First-principles data

Se (P3_121), Sb at a substitutional site, biaxial ε∥ = -1% on (0001), doping level 1/27 | DFT (PBEsol) | calculated ε(lowest unoccupied) − ε(highest occupied): 0.000 eV
Ba2IrO4 (barium iridium oxide) (I4/mmm) | DFT (PBEsol) | density of states within about 0.4 eV of the Fermi energy: 0.472 states/eV per atom
YMnSi (yttrium manganese silicide) (P4/nmm), (100) face, film 3.9 angstroms in thickness | DFT (PBEsol) | calculated band-gap energy: 0.00 eV
Heusler NbRu2Al, neutral antisite Ru on the Al sublattice, 32-atom cell, μi = μi(pure element) | DFT (PBEsol) (remark: doubtful: it includes the strain energy of another functional's geometry) | formation energy E_f: 3.33 eV
ScIn3N4 (scandium indium nitride) (Pm-3m), neutral Sc self-interstitial, 32-atom cell, μi = μi(pure element) | PET-OMat-S (machine-learned potential) | formation energy E_f: 4.22 eV
Al4 As1 P3 (Amm2), Sn substitutional on P (site 2 of 2), substituted fraction x = 1/18 | r2SCAN meta-GGA | a-axis lattice constant: 3.938 Å | lattice parameter b: 7.802 Å | lattice parameter c: 11.17 Å | average distance from the impurity site to the 4 nearest atoms: 2.611 Å | change in average atomic volume: 1.620 %
Bi1 P4 Sb1 Sn2 Sr4 (Fmm2) | DFT (PBE) | density of states within about 0.4 eV of the Fermi energy: 0.311 states/eV per atom
(110)-oriented H1 Na1 S1 surface (P2_1/m), film 8.7 angstroms in thickness | HSE06 hybrid DFT | EA: 1.49 eV
AlB2-type VB2 (P6/mmm), (11-20) surface, 7.5 Å film | DFT (PBE) | surface energy σ: 3.12 J/m²
B20 PtAl (P213), (110) surface, 10.4 Å film | DFT (PBE) | WF: 4.59 eV
akimotoite (MgSiO3) | DFT (PBE) | formation enthalpy: -2.72 eV atom⁻¹; vs lab value: formation enthalpy = -1486.6 kJ/mol (ilmenite, 298 K)
(11-20)-oriented wurtzite AlAs surface, film 16.2 angstroms in thickness | MS2 (remark: doubtful: it includes the strain energy of another functional's geometry) | surface energy σ: 0.81 J/m²
theta-TaN, O substitutional on N, O doping level: 25% | DFT (PBEsol) | density of states within about 0.4 eV of the Fermi energy: 0.334 states/eV per atom
CsTl3Pb4Br12 (Pm) | DFT (PBE) | average distance between Cs and its 9 nearest neighbours: 3.853 Å | average distance between Tl and its 9 nearest neighbours: 3.737 Å
(110)-oriented Cu1 Ni1 S2 Se2 surface (P2/m), film 5.8 angstroms in thickness | DFT (PBEsol) | ⟨dNN⟩: 2.265 Å | height difference between the highest and lowest nuclei in the film: 4.205 Å | minimum interatomic distance: 2.131 Å
(11-20)-oriented Cl1 Cu1 La1 N1 surface (R3m), film 8.0 angstroms in thickness | DFT (PBE) | calculated band-gap energy: 1.71 eV
ZrPtSi (Pnma) | B3LYP | calculated ε(lowest unoccupied) − ε(highest occupied): 0.000 eV
Sn5Ge3Si2 (Cm) | PW91 | density of states within about 0.4 eV of the Fermi energy: 0.094 states/eV per atom
Fe3CoF8 (iron cobalt fluoride) (Cmmm), neutral H at an interstitial site, 24-atom supercell | MS2 (remark: doubtful: the moment doesn't fit the electron count, so bands are partly filled on this k-mesh) | net spin magnetization integrated over the cell: 2.799 μB | maximum local spin moment: 3.651 μB
Br3 Cl1 Li4 (Pm-3m) | r2SCAN meta-GGA | volume per atom: 19.8 Å3/atom
Mo-W-Sn compound MoW2Sn6 (C222) | PET-OMAD-S (machine-learned potential) | K0: 142 GPa
Ta-W compound TaW (Cmmm), (100) face, film 4.8 angstroms in thickness | DFT (PBEsol) | WF: 3.84 eV
Zr6CN5 (C2/m) | r2SCAN meta-GGA | average distance between Zr and its 6 nearest neighbours: 2.305 Å
As1 Mn1 O3 (R3m) | DFT (PBEsol) | a-axis lattice constant: 5.469 Å | lattice parameter c: 7.234 Å | D_calc: 4.728 g/cm³ | ⟨dNN⟩: 1.874 Å | average distance between Mn and its 6 nearest neighbours: 2.008 Å